DFT results

## NH2/H-terminated Si(100)-(2×1) (one of each per dimer, all NH2 on the same side of the dimer row), band of the antisymmetric N-H stretch of NH2 bonded to Si (the lower in wavenumber of 2 such; one mode per cell) at the reacting site after the step N-H* + MoO2Cl2 → N-MoO2Cl* + HCl, 1.2 nm² cell
GGA-PBEsol results
remark: not checked against measurements; the product may have lower forms
infrared intensity (per cell, field normal to the surface): 2.2 km/mol

## amorphous SiO2 slab bearing 4.1 OH per square nanometer of surface, band of the symmetric C-H stretch of CH3 bonded to N (2 modes per cell) at the reacting site after the step O-H* + O-Hf(NEtMe)3* → (O)2Hf(NEtMe)2* + HNEtMe (earlier: Hf(NEtMe)4 binds at O-H and loses NEtMe as HNEtMe), 1.5 nm² cell
r²SCAN+rVV10 results
remark: not checked against measurements; one small patch, and a learned potential made the glass; the product may have lower forms
infrared intensity (per cell, field normal to the surface): 1.9 km/mol

## β-Si3N4(0001) with 6.0 NH2/nm² and 6.0 NH/nm², band of the rock of CH3 bonded to Si (mixed with the antisymmetric Si-C stretch of CH3 bonded to Si; the 2nd highest in wavenumber of 3 such; 2 modes per cell) at the reacting site after the step N-H* + SiMe2(NMe2)2 → N-SiMe2(NMe2)* + HNMe2, 1.5 nm² cell
GGA-PBEsol results
remark: not checked against measurements; the product may have lower forms; rough, from few k-points
infrared intensity (per cell, summed over both in-plane directions): 160 km/mol

## hydroxylated α-Al2O3(0001) slab bearing 15.3 bridging OH per square nanometer of surface, band of the rock of CH3 bonded to N (the 3rd highest in wavenumber of 3 such; 2 modes per cell) at the reacting site after the step O-H* + SiMe2(NMe2)2 → O-SiMe2(NMe2)* + HNMe2, 1.4 nm² cell
GGA-PBEsol results
remark: not checked against measurements; the product may have lower forms
infrared intensity (per cell, field normal to the surface): 0.0 km/mol

## bare ruthenium (0001) substrate, band of the wag of CH2 bonded to C and three Ru (mixed with the twist of CH2 bonded to C and three Ru; antisymmetric deformation of CH3 bonded to C; one mode per cell) at the reacting site before the step Et* + H* → C2H6 (earlier: C2H6 dissociates at a bond to H), 1.0 nm² cell
r²SCAN+rVV10 results
remark: not checked against measurements
infrared intensity (per cell, field normal to the surface): 0.6 km/mol